Calculated properties

Task: estimate the r2SCAN+rVV10 result for a surface Ru atom (bonded to 6 Al and 4 Ru, and to Cl of the adsorbate; level with the adsorbate-free surface's top heavy atom; one of 3 alike) beside reacted WCl5 (split into Cl3W (on Al and Ru) and 2 × Cl (on Al and Ru)) on clean RuAl(110) slab (coverage 1.00 per nm²) (remark: other products may be lower).
Answer: d_min(Ru–Al) 2.52 angstrom, largest bonded Ru–Al distance 2.72 angstrom, lower end of the Ru–Ru bond-length range 2.90 angstrom, maximum Ru–Ru bond length 3.05 angstrom and Ru–Cl bond length to the adsorbate 2.47 angstrom

Task: estimate the transition-state theory on r2SCAN+rVV10 result for the reaction O-H* + Hf(NMe2)4 → O-Hf(NMe2)3* + HNMe2 (Hf(NMe2)4 = tetrakis(dimethylamido)hafnium) at a full inhibitor layer of benzenethiol (bound by PhSH + OH* → C6H5S* + H2O; 4.2 per nm²) on amorphous HfO2 with 6.7 OH per nm² (1.19 nm² cell, gas at 10 Pa) (remark: not checked against measurements; a surface atom is drawn up, over an unknown barrier; from a constrained structure, not a true saddle; one patch of a glass that a learned potential made; other bonds change too; with estimated vibrations).
Answer: lg(r_net / s⁻¹) per site, competing pathways excluded, T = 150 °C -33.3, lg(r_net / s⁻¹) per site, competing pathways excluded, T = 250 °C -28.0 and lg(r_net / s⁻¹) per site, competing pathways excluded, T = 350 °C -24.3

Task: estimate the DFT (r2SCAN) result for Br on O's site in α-quartz SiO2 (P3221) (charge +1) (remark: such values missed their lab check; the frozen core may make Si's shifts 10 to 20% too large).
Answer: initial-state Si 2p core-level binding-energy shift relative to the perfect crystal (single atom 2.3 Å from the defect center, lower value of the 2 inequivalent sites at that distance) 1.67 eV, initial-state Si 2p core-level binding energy shift relative to the pristine crystal for an atom 2.3 Å from the defect center (higher value of 2 inequivalent site types at that distance) 1.75 eV, initial-state Si 2p core-level shift ΔEB with respect to the perfect crystal for the atom at 3.3 Å from the defect centre 0.79 eV and initial-state Si 2p core-level shift ΔEB with respect to the perfect crystal for the atom at 3.6 Å from the defect centre 0.94 eV

Task: estimate the rev-vdW-DF2 result for gaseous Ti2(C3H9NSi)2(C5H4Me)2Cl2 (C3H9NSi has SMILES C[Si](C)(C)[N-2]) (from the crystal with space group P-421c, 4 formula units per primitive cell).
Answer: μ 4.04 D, average length of the Ti–Cl bonds 2.270 angstrom, average length of the Ti–N bonds 1.905 angstrom, average length of the Ti–C bonds 2.410 angstrom and mean bridged Ti-Ti distance 2.792 Å

Task: estimate the scalar-relativistic ωB97M-V result for a two-atom system of uncharged Sr and Cd in free space (lowest electronic state found, head-on collision, by centre-of-mass energy) (remark: not checked against measurements).
Answer: r_min at 1 eV 2.759 angstrom, r_min at 3 eV 2.357 angstrom, r_min at 10 eV 1.874 angstrom, r_min at 30 eV 1.512 angstrom, r_min at 100 eV 1.182 angstrom and r_min at 300 eV 0.926 angstrom

Task: estimate the r2SCAN with semicore states result for a Zn atom (bonded to 5 O at 2.04 to 2.46 Å) in a-InZnO (In:Zn = 5:1) (defect-free, quenched sample 2) (remark: such values missed their lab check; a learned potential made the glass).
Answer: zinc-67 quadrupolar coupling C_Q 20.8 MHz

Task: estimate the r2SCAN+rVV10 result for AlMe2Cl adsorbed on GaN(10-10), with one F on each top Ga and one H on each top N (coverage 1.01 per nm², intact) (remark: at best metastable, as a reacted form is lower in r2SCAN+rVV10).
Answer: shortest Al-F bond length between adsorbate and surface 1.89 angstrom, N-H(surf)···Cl hydrogen bond length (shortest, H···Cl) 2.48 angstrom, largest change in Al-Cl bond length on adsorption 0.086 angstrom and largest change in Al-C bond length on adsorption 0.021 angstrom

Q: What does r2SCAN ΔSCF on r2SCAN+rVV10 geometries give for an O atom (bonded to H and C; donating an H bond to O) of intact adsorbed EtCOOH on (2×2)-O/Ru(0001) (0.25 ML, hcp hollow) (coverage 0.99 per nm²) (remark: its lab check passed, but had no case like this)?
A: The EB(O 1s) (EF = 0, calibrated to one experimental line) is 533.29 eV.

Q: What does r2SCAN+rVV10 give for the reaction 1/2 H2(g) → H(surface) on initially bare Pd(111), after adsorbing 11.4 H per nm² (0.79 nm² cell) (remark: this method missed its lab check; r2SCAN+rVV10's magnetism here may be an artefact)?
A: The average ΔE of reaction over the coverage range from zero to the present coverage is -0.59 eV and the mean ΔE_rxn from 7.6 nm⁻² up to this coverage is -0.55 eV.

Task: estimate the B2GP-PLYP-D3(BJ)//ωB97X-D3(BJ) result for the reaction SiOFBr(g) + e⁻ → SiFBr(g) + O⁻(g) (remark: not checked against measurements).
Answer: Eth (thermochemical, 0 K) 4.03 eV

Q: What does PBEsol ΔSCF on r2SCAN+rVV10 geometries give for an F atom (bonded to Si of the surface; one of 2 alike) of reacted F2 (split into 2 × F (on Si)) on clean NiSi(010) (Pnma setting, b the shortest axis) (coverage 0.89 per nm²) (remark: its lab check passed, but had no case like this; the thin slab distorts; the surface is metastable, as it has a lower form; other products may be lower)?
A: The EB(F 1s) (EF = 0, calibrated to one experimental line) is 685.01 eV.

Task: estimate the PBE0-D3(BJ)//ωB97X-D3(BJ) result for the gas-phase dissociative electron attachment e⁻ + Zr(NH2)2(NMe2)2 → Zr(NH2)(NMe2)2 + NH2⁻ (remark: not checked against measurements).
Answer: Eth (thermochemical, 0 K) 3.55 eV

Task: estimate the scalar-relativistic r2SCAN result for a two-atom system of uncharged Nb and Ag in free space (lowest electronic state found, the interaction energy over the bare nuclei's repulsion) (remark: not checked against measurements).
Answer: interatomic screening function at 0.7 Å separation 0.0239, interatomic screening function at 0.8 Å separation 0.0160, interatomic screening function at 0.9 Å separation 0.0107, interatomic screening function at 1 Å separation 0.00731, interatomic screening function at 1.1 Å separation 0.00506 and interatomic screening function at 1.2 Å separation 0.00354

Q: What does r2SCAN+rVV10//rev-vdW-DF2 give for the reaction SiF2CH3* → CH3* + SiF2* on Si-terminated C49-TiSi2(021) (axes a < c < b) (remark: the same calculation in rev-vdW-DF2 missed its lab check)?
A: The forward barrier Ea,fwd, referenced to the adsorbed reactant is 1.29 eV.

Q: What does binary-encounter-Bethe (BEB) theory on Hartree-Fock orbitals with an ωB97M-V threshold give for gaseous Cu(OAc)2 (name: bis(acetato)copper) (remark: not checked against measurements; its ionization threshold is unsure; Hartree-Fock's electronic state may differ from DFT's)?
A: The peak electron-impact TICS is 15.4 Å² and the incident electron energy at maximum ionization cross section is 98 eV.

Q: What does r2SCAN on r2SCAN+rVV10 geometries give for an F atom (bonded to Zr of the surface) of reacted WF6 (split into F5W (on O and Zr) and F (on Zr)) on pristine monoclinic ZrO₂(1̄11) (coverage 0.75 per nm²) (remark: other products may be lower)?
A: The Bader charge on F in the ground state is -0.68 e, the F Bader charge (core-hole state, incl. hole charge) is 0.03 e and the ΔN_Bader of the adsorbate (core-hole state minus ground state, overestimates charge transfer) is 0.26.

Q: What does PBE0-D3(BJ)//ωB97X-D3(BJ) give for the gas-phase ion-pair formation e⁻ + SiMe(NCO) → SiMe⁺ + NCO⁻ + e⁻ (remark: not checked against measurements)?
A: The Eth (thermochemical, 0 K) is 8.44 eV.

Q: What does DFT (r2SCAN) give for an In atom (neighbours O at 2.08, 2.12, 2.14, 2.23 and 2.25 Å; nearest metal Ga at 3.09 Å; 5.1 Å from the defect) at an O vacancy (charge +1; the missing O was bonded to 3 Ga; nearest metals Ga at 1.8 Å, Ga at 2.2 Å, Ga at 2.2 Å, Ga at 2.7 Å and Ga at 3.4 Å) in a-InGaO (In:Ga = 1:5) (remark: a learned potential made the glass; this form is never the stable one in HSE06)?
A: The atomic s spin population ρs in the PAW sphere is 0.003 electrons, the atomic p spin population (PAW sphere) is 0.000 electrons and the net spin of d character in the atom's projector augmented-wave sphere is 0.001 electrons.

Task: estimate the rev-vdW-DF2//r2SCAN+rVV10 result for the reaction WF6 → WF5* + F* at a full inhibitor layer of acetylacetone (enol) (bound by Hacac → C5H7O2* + ½ H2; 3.4 per nm²) on bare TiN(100) (1.78 nm² cell) (remark: not checked against measurements; a product has no bond to the surface, and might desorb; its electronic state is in doubt).
Answer: reaction energy from the separated reactants to the adsorbed products -0.32 eV

Task: estimate the r2SCAN+rVV10 result for a 3-atom Rh cluster on W(110), with half a layer of O in threefold hollows (2×1) (lowest form found, including any reaction with the surface) (remark: it reacts with the surface, and a lower structure may well be missing).
Answer: smallest Rh-Rh separation within the cluster 2.76 angstrom, shortest bond length to surface W 2.43 angstrom, total Bader charge of the cluster -1.55 e, cluster-projected net spin moment, Hirshfeld scheme 0.0 μ_B and cluster–support adhesion energy, E_adh (gas-phase cluster fixed in the adsorbed geometry as reference, positive for binding) 13.26 eV

Task: estimate the harmonic transition-state theory on RPBE//rev-vdW-DF2 result for SiH₃SiH₂SiH₂(a) → SiH₂SiH₂(a) + SiH₃(a) at the Si-terminated Mo₃Si(110) surface.
Answer: common logarithm of the rate constant of the back reaction in s⁻¹ per site, at 300 °C and unit coverages 2.6

Q: What does DFT (r2SCAN) give for SiGe (F-43m) with N on 0.926% of the Si sites (2.2×10²⁰ cm⁻³) (ordered alloy, periodic array of neutral dopants, at the undoped r2SCAN lattice, no spin-orbit coupling) (remark: not checked against measurements)?
A: The computed average position of the spin-majority impurity-derived gap band with respect to the valence band top is 0.39 eV, the computed lower edge of the spin-up (majority) impurity band in the bandgap relative to EV is 0.21 eV, the computed upper limit of the majority-spin band of impurity gap states above the valence-band maximum (VBM) is 0.44 eV, the occupation of the spin-up (majority) impurity band in the bandgap is 76 %, the degree of localisation on N of the majority-spin impurity band in the gap is 12 % and the degree of localisation of the majority-spin in-gap impurity band on the atoms neighbouring N is 34 %.

Q: What does LDA on r2SCAN geometries give for the shifted (110) APB in ZnTe (zinc telluride) (F4̄3m) (after sliding sideways from the ideal structure) (remark: not checked against measurements)?
A: The planar fault energy is 417 mJ/m².

Q: What does r2SCAN+rVV10 give for bis(ethylcyclopentadienyl)ruthenium adsorbed on a full inhibitor layer of (dimethylamino)trimethylsilane (bound by SiMe3(NMe2) + H* → SiC3H9* + C2H7N; 2.5 per nm²) on Ru(0001) surface covered by disordered RuO₂ with 3.8 OH/nm² (Ru native-oxide model) (1.57 nm² cell) (remark: one patch of a glass that a learned potential made)?
A: The closest C···H contact, C of the molecule to H of an inhibitor is 2.72 angstrom, the z(Ru, precursor) − z(top heavy atom, undisturbed layer) is 2.3 angstrom and the net QTAIM (Bader) charge of the adsorbed species is 0.11 e.